DFT results

[DFT (r2SCAN)] RbAgIn₂O₄ [P6₃/mmc]: lowest antisite pair formation energy = 1.39 eV
[DFT (r2SCAN)] KGd(CO3)2 [Pmc21], (010) surface: γ_surf = 0.54 J/m²